{"compound": "Ga2GeSe", "space_group": "I-42d", "method": "HSE06", "electron Fermi-surface complexity factor calculated with the HSE06 hybrid functional": 0.9, "effective mass m* of electrons along the axis of smallest mass from the HSE06 hybrid functional [m0]": 0.07, "HSE06 conduction-band effective mass in the heavy-mass direction [m0]": 0.07, "smallest HSE06-calculated vertical energy difference between the electron band and the next band near the CB edge [eV]": 0.82, "assured Fermi surface complexity factor for electrons from HSE06": 0.9, "assured m*_DOS,e (HSE06) [m0]": 0.07}
{"compound": "SeSi2", "space_group": "Ama2", "method": "HSE06", "electron Fermi-surface complexity factor calculated with the HSE06 hybrid functional": 2.8, "effective mass m* of electrons along the axis of smallest mass from the HSE06 hybrid functional [m0]": 0.11, "HSE06 conduction-band effective mass in the heavy-mass direction [m0]": 1.11, "smallest HSE06-calculated vertical energy difference between the electron band and the next band near the CB edge [eV]": 0.92, "assured Fermi surface complexity factor for electrons from HSE06": 2.8, "assured m*_DOS,e (HSE06) [m0]": 0.51}
{"compound": "AgCl8Mn3", "space_group": "C2/m", "method": "HSE06", "remark": "without spin-orbit coupling", "electron Fermi-surface complexity factor calculated with the HSE06 hybrid functional": 1.1, "effective mass m* of electrons along the axis of smallest mass from the HSE06 hybrid functional [m0]": 1.14, "HSE06 conduction-band effective mass in the heavy-mass direction [m0]": 11.32, "assured Fermi surface complexity factor for electrons from HSE06": 1.1, "assured m*_DOS,e (HSE06) [m0]": 2.02, "HSE06 mean in-plane electron mass m*_∥ [m0]": 2.11}
{"compound": "AlCdSSb", "space_group": "R3m", "method": "HSE06", "electron Fermi-surface complexity factor calculated with the HSE06 hybrid functional": 1, "effective mass m* of electrons along the axis of smallest mass from the HSE06 hybrid functional [m0]": 0.14, "HSE06 conduction-band effective mass in the heavy-mass direction [m0]": 0.21, "smallest HSE06-calculated vertical energy difference between the electron band and the next band near the CB edge [eV]": 1.77, "assured Fermi surface complexity factor for electrons from HSE06": 1, "assured m*_DOS,e (HSE06) [m0]": 0.18}
{"compound": "RhSSb", "space_group": "P213", "method": "HSE06", "electron Fermi-surface complexity factor calculated with the HSE06 hybrid functional": 3, "effective mass m* of electrons along the axis of smallest mass from the HSE06 hybrid functional [m0]": 2.16, "HSE06 conduction-band effective mass in the heavy-mass direction [m0]": 2.16, "smallest HSE06-calculated vertical energy difference between the electron band and the next band near the CB edge [eV]": 0.00, "assured Fermi surface complexity factor for electrons from HSE06": 3, "assured m*_DOS,e (HSE06) [m0]": 4.50}
{"compound": "Ta2AsO6F", "space_group": "Imma", "method": "HSE06", "electron Fermi-surface complexity factor calculated with the HSE06 hybrid functional": 0.9, "effective mass m* of electrons along the axis of smallest mass from the HSE06 hybrid functional [m0]": 0.62, "HSE06 conduction-band effective mass in the heavy-mass direction [m0]": 0.96, "smallest HSE06-calculated vertical energy difference between the electron band and the next band near the CB edge [eV]": 0.34, "assured Fermi surface complexity factor for electrons from HSE06": 0.9, "assured m*_DOS,e (HSE06) [m0]": 0.72}
{"compound": "BiFNb2O6", "space_group": "Imma", "method": "HSE06", "electron Fermi-surface complexity factor calculated with the HSE06 hybrid functional": 0.9, "effective mass m* of electrons along the axis of smallest mass from the HSE06 hybrid functional [m0]": 0.66, "HSE06 conduction-band effective mass in the heavy-mass direction [m0]": 1.27, "smallest HSE06-calculated vertical energy difference between the electron band and the next band near the CB edge [eV]": 0.28, "assured Fermi surface complexity factor for electrons from HSE06": 0.9, "assured m*_DOS,e (HSE06) [m0]": 0.80}
{"compound": "LaCuOTe", "space_group": "P4/nmm", "method": "HSE06", "electron Fermi-surface complexity factor calculated with the HSE06 hybrid functional": 1.4, "effective mass m* of electrons along the axis of smallest mass from the HSE06 hybrid functional [m0]": 0.29, "HSE06 conduction-band effective mass in the heavy-mass direction [m0]": 1.59, "smallest HSE06-calculated vertical energy difference between the electron band and the next band near the CB edge [eV]": 0.46, "assured Fermi surface complexity factor for electrons from HSE06": 1.4, "assured m*_DOS,e (HSE06) [m0]": 0.49}